Calculated properties

HSE06 predicts that Zn₆NbTi in P4/mmm has a mean density of states in a window of roughly ±0.2 eV centred on E_F of 0.446 states/eV per atom. PBEsol gives Cu₂NbZrSi₄ in P4mm a mean density of states in a window of roughly ±0.2 eV centred on E_F of 0.202 states/eV per atom, a G_H of 108.4 GPa, a modulus of elasticity (Hill average) of 265.2 GPa, an elastic constant C11 of 281.6 GPa, an elastic constant C12 of 114.6 GPa and an elastic constant C13 of 103.4 GPa. r2SCAN predicts that FeB-type HfSi in Pnma (at 2.5 GPa) has a mean density of states in a window of roughly ±0.2 eV centred on E_F of 0.202 states/eV per atom. r2SCAN+rVV10 gives MnSF in P3m1 (remark: not the ground state) a mean density of states in a window of roughly ±0.2 eV centred on E_F of 0.387 states/eV per atom, a Fermi velocity averaged over the Fermi surface of 2.510 10⁵ m/s, a spin polarization near the Fermi level of 100 % and a maximum local spin moment of 3.896 Bohr magnetons. optPBE-vdW predicts that SrAgLiGe2 in I-4m2 (on the lattice of SrAgCuGe2) has a mean density of states in a window of roughly ±0.2 eV centred on E_F of 0.360 states/eV per atom. r2SCAN predicts that TaNbWMo in I4/mmm (-1% biaxial strain in the (001) plane) has a mean density of states in a window of roughly ±0.2 eV centred on E_F of 0.611 states/eV per atom, an E_strain of 4.423 meV atom⁻¹ and an avg. in-plane stress (+ = tension) of -4.188 GPa. SCAN+rVV10 predicts that MoAs₂ in C2/m (+0.8% (001) biaxial strain) has a mean density of states in a window of roughly ±0.2 eV centred on E_F of 0.346 states/eV per atom. LDA gives Ta2Al in P63/mmc a mean density of states in a window of roughly ±0.2 eV centred on E_F of 0.649 states/eV per atom. optB88-vdW gives AlGaIr₂ in P4/mmm a mean density of states in a window of roughly ±0.2 eV centred on E_F of 0.462 states/eV per atom and a Fermi velocity averaged over the Fermi surface of 3.232 10⁵ m/s. r2SCAN+D3(BJ) predicts that Cd₂BaSb in P4mm (at the lattice parameters of BaIn₂Sb) has a mean density of states in a window of roughly ±0.2 eV centred on E_F of 0.471 states/eV per atom and a Fermi velocity averaged over the Fermi surface of 4.581 10⁵ m/s. PBEsol predicts that WN in P6₃/mmc has a mean density of states in a window of roughly ±0.2 eV centred on E_F of 0.391 states/eV per atom, a Fermi velocity averaged over the Fermi surface of 8.153 10⁵ m/s, a ħω_p (directional average) of 8.729 eV, a Drude ħω_p (ab-plane component) of 9.493 eV, a c-axis unscreened plasma energy of 6.955 eV and an orientationally averaged ρλ figure of merit of 5.794 10⁻¹⁶ Ω m². rMS-RPBEl gives Ni₂B in P6₃/mmc a mean density of states in a window of roughly ±0.2 eV centred on E_F of 0.613 states/eV per atom. optB88-vdW gives Ir₂CaSiP in I4mm a mean density of states in a window of roughly ±0.2 eV centred on E_F of 0.344 states/eV per atom. r2SCAN predicts that Zn₂NbTi in P4/mmm ([100] axis strained by +2%, remaining dimensions unchanged) has a mean density of states in a window of roughly ±0.2 eV centred on E_F of 0.626 states/eV per atom, a Fermi velocity averaged over the Fermi surface of 4.126 10⁵ m/s, an E_strain of 3.828 meV atom⁻¹ and a σ (uniaxial, tension positive) of 3.906 GPa. PBEsol+SOC gives GaHf₄C₂Se in P-6m2 a mean density of states in a window of roughly ±0.2 eV centred on E_F of 0.218 states/eV per atom. PBEsol gives MgSc2Ag in Fm-3m (on the lattice of MgY2Ag) a mean density of states in a window of roughly ±0.2 eV centred on E_F of 1.268 states/eV per atom, a Fermi velocity averaged over the Fermi surface of 2.659 10⁵ m/s, a ħω_p (directional average) of 3.808 eV and an orientationally averaged ρλ figure of merit of 11.99 10⁻¹⁶ Ω m². mBEEF gives PbSn₂Si in P-6m2 ([0001] axis strained by -3%, remaining dimensions unchanged) (remark: doubtful) a mean density of states in a window of roughly ±0.2 eV centred on E_F of 0.144 states/eV per atom. HISS gives AlZnRh₂ in Fm-3m (-1% uniaxial strain parallel to [001]) a mean density of states in a window of roughly ±0.2 eV centred on E_F of 0.198 states/eV per atom, a Fermi velocity averaged over the Fermi surface of 10.98 10⁵ m/s, an E_strain of 1.043 meV atom⁻¹ and a σ (uniaxial, tension positive) of -2.663 GPa. r2SCAN gives YTiIr2Al in I-4m2 a mean density of states in a window of roughly ±0.2 eV centred on E_F of 0.693 states/eV per atom. LDA predicts that SnAu₃ in Pmmn has a mean density of states in a window of roughly ±0.2 eV centred on E_F of 0.250 states/eV per atom. r2SCAN predicts that Zr₂CAs in P6₃/mmc has a mean density of states in a window of roughly ±0.2 eV centred on E_F of 0.479 states/eV per atom. r2SCAN gives Zn₂PtZr in F-43m a mean density of states in a window of roughly ±0.2 eV centred on E_F of 0.383 states/eV per atom, a Fermi velocity averaged over the Fermi surface of 3.757 10⁵ m/s, a ħω_p (directional average) of 2.914 eV and an orientationally averaged ρλ figure of merit of 23.32 10⁻¹⁶ Ω m². optB88-vdW predicts that AuCaAs in P-6m2 ([1-100] axis strained by +4.5%, remaining dimensions unchanged) has a mean density of states in a window of roughly ±0.2 eV centred on E_F of 0.271 states/eV per atom, a Fermi velocity averaged over the Fermi surface of 3.692 10⁵ m/s, an E_strain of 16.80 meV atom⁻¹ and a σ (uniaxial, tension positive) of 4.935 GPa. WC+SOC predicts that Al₃AuSc₂ in R-3m has a mean density of states in a window of roughly ±0.2 eV centred on E_F of 0.785 states/eV per atom.